## Ba2SrPt9 in R-3m
r²SCAN results
unscreened plasma frequency: 2.85 eV
root-mean-square Fermi velocity: 3.27 ×10⁵ m/s
product of resistivity and mean free path: 22.7 ×10⁻¹⁶ Ω m²
lowest plasma frequency ω_p: 2.27 eV
ω_p,max: 3.10 eV
best-axis ρλ: 20.4 ×10⁻¹⁶ Ω m²

## Mn2AsTe in P-6m2
r²SCAN results
unscreened plasma frequency: 2.28 eV
root-mean-square Fermi velocity: 3.25 ×10⁵ m/s
product of resistivity and mean free path: 33.8 ×10⁻¹⁶ Ω m²
lowest plasma frequency ω_p: 1.91 eV
ω_p,max: 2.90 eV
best-axis ρλ: 22.7 ×10⁻¹⁶ Ω m²

## FeCoB in Pnma
r²SCAN results
unscreened plasma frequency: 3.92 eV
root-mean-square Fermi velocity: 3.61 ×10⁵ m/s
product of resistivity and mean free path: 13.2 ×10⁻¹⁶ Ω m²
lowest plasma frequency ω_p: 3.71 eV
ω_p,max: 4.10 eV
best-axis ρλ: 11.3 ×10⁻¹⁶ Ω m²

## Sr2Rh3Zn in R-3m
r²SCAN results
unscreened plasma frequency: 3.08 eV
root-mean-square Fermi velocity: 3.83 ×10⁵ m/s
product of resistivity and mean free path: 21.3 ×10⁻¹⁶ Ω m²
lowest plasma frequency ω_p: 1.89 eV
ω_p,max: 3.52 eV
best-axis ρλ: 16.5 ×10⁻¹⁶ Ω m²

## Mg2Ir5AlP2 in P4/mbm
r²SCAN results
unscreened plasma frequency: 5.04 eV
root-mean-square Fermi velocity: 7.70 ×10⁵ m/s
product of resistivity and mean free path: 15.6 ×10⁻¹⁶ Ω m²
lowest plasma frequency ω_p: 2.90 eV
ω_p,max: 7.72 eV
best-axis ρλ: 6.97 ×10⁻¹⁶ Ω m²

## Rh2Ir2Pt in P-3m1
r²SCAN results
unscreened plasma frequency: 7.49 eV
root-mean-square Fermi velocity: 4.50 ×10⁵ m/s
product of resistivity and mean free path: 4.33 ×10⁻¹⁶ Ω m²
lowest plasma frequency ω_p: 6.39 eV
ω_p,max: 7.98 eV
best-axis ρλ: 3.98 ×10⁻¹⁶ Ω m²

## Heusler Pd2TiAl
r²SCAN results
unscreened plasma frequency: 4.19 eV
root-mean-square Fermi velocity: 3.51 ×10⁵ m/s
product of resistivity and mean free path: 10.4 ×10⁻¹⁶ Ω m²

## Fe4CoIr5 in Pmmm
r²SCAN results
unscreened plasma frequency: 4.09 eV
root-mean-square Fermi velocity: 4.25 ×10⁵ m/s
product of resistivity and mean free path: 13.7 ×10⁻¹⁶ Ω m²
lowest plasma frequency ω_p: 3.28 eV
ω_p,max: 4.60 eV
best-axis ρλ: 12.0 ×10⁻¹⁶ Ω m²